At the r²SCAN level, Ar solute atom at the Σ3 (111) symmetric tilt grain boundary about [11̄0] in fcc Cu (most stable site, one solute atom per 0.66 nm²) shows a minimum Ar-Cu distance from the solute of 2.64 Å, a Bader charge of the Ar solute of -0.15 e and a Voronoi atomic volume of segregated Ar of 13.3 Å³.